Calculated properties

Within r2SCAN+rVV10//rev-vdW-DF2, Ru(cymene)(tmm) adsorbed on Ru(0001) (cymene: p-cymene, tmm: trimethylenemethane) (remark: the same calculation in rev-vdW-DF2 missed its lab check) is found to have an adsorption energy (negative if bound) of -2.28 eV and a formation energy (against Ru(s), CH4(g) and H2(g)) of 13.79 eV.

Within HSE06-D3//r2SCAN+rVV10, 1,3-butadiene adsorbed on α-cristobalite SiO2(101) with 4.9 single silanols per nm² (undissociated, 0.61 molecules/nm²) (remark: the same calculation in r2SCAN+rVV10 missed its lab check) is found to have an adsorption energy (negative if bound) of -0.52 eV.

Within ωB97M-V//r2SCAN+rVV10, W(CO)6 on Si(100)-(2×1) with each dimer atom capped by a single Cl (undissociated, 0.85 molecules/nm²) (remark: not checked against measurements) is found to have an adsorption energy (negative if bound) of -0.46 eV.

Within r2SCAN+rVV10, HfCl4 adsorbed on GaN(10-10), with one F on each top Ga and one H on each top N (coverage 1.01 per nm², intact) (remark: not checked against measurements; at best metastable, as a reacted form is lower in r2SCAN+rVV10) is found to have an adsorption energy (negative if bound) of -1.68 eV.